DFT results

AlGaAs₂ in Cm, +1.6% [100] uniaxial strain, lateral dimensions fixed
functional: PBEsol
electron band mass: 0.06 m_0

AlSc₇N₈ in C2/m
functional: PBEsol
lowest optical phonon frequency at Γ (imaginary shown as negative): 170.4 cm^-1

Hf₂Ti₂ZrN₅ in R3m
functional: r2SCAN
density ρ: 9.396 g/cm³
mean nearest-neighbour distance: 2.197 angstrom
unit cell dimension a: 3.133 angstrom
length of lattice vector c: 38.28 angstrom
mean distance d_avg of the 6 nearest atoms from the Hf site: 2.230 angstrom

Sn₃TiHfS₅Se₅ in P3m1, under biaxial strain of -2.25% in the (0001) plane, other dimensions fixed
functional: PBE0
remark: doubtful: it includes the strain energy of another functional's geometry
strain energy: 24.49 meV/atom

ZrGe₃O₈ in C222, (001) in-plane biaxial strain of +1%
functional: rigid-ion Morse (force field)
mean atomic volume: 11.4 A^3/atom

SnSe (tin monoselenide), 2D sheet, keeping the GeSe lattice
functional: GLLB-SC
calculated bandgap: 1.48 eV

HgGeTe₂, 2D sheet, +1.2% in-plane biaxial strain
functional: LDA
calculated bandgap: 0.00 eV

Ga₅AsSb₄ in Imm2
functional: r²SCAN+D3(BJ)
calculated bandgap: 0.00 eV
lab value: GaAs0.2Sb0.8 (alloy, F-43m): band gap = 0.68 eV (polycrystal, 300 K, optical)

Sc₂YN₃ in P3̄m1, +2% uniaxial strain parallel to [0001]
functional: PBE
remark: doubtful: the gap is so narrow that the bands may be crossed or inverted
calculated Eg^dir: 0.751 eV

B2 IrLu, (001) in-plane biaxial strain of +0.5%
functional: PBEsol
strain energy: 0.608 meV/atom
⟨σ∥⟩ (tension positive): 1.252 GPa

NiIr₂TaSi₄ in Pm
functional: PET-OMat-S (machine-learned potential)
B0: 165 GPa

NbTi₂C₂N in I4mm
functional: PET-OMat-S (machine-learned potential)
remark: without LO-TO splitting
highest Γ-point phonon frequency: 643 cm^-1

Ba2ScTaO6 in P4/mmm
functional: LDA
density ρ: 7.373 g/cm³
mean nearest-neighbour distance: 2.144 angstrom
unit cell dimension a: 4.048 angstrom
mean distance d_avg of the 6 nearest atoms from the Sc site: 2.072 angstrom

SnCu₄P₁₀ in R3m
functional: HSEsol
calculated bandgap: 0.82 eV

cubic perovskite strontium stannate, at 7.5 gigapascals
functional: PBEsol
electron band mass: 0.20 m_0

Sr2TiSnO6 in Fm-3m, at 1.5 GPa
functional: MACE-MPA-0 (machine-learned potential)
mean atomic volume: 12.9 A^3/atom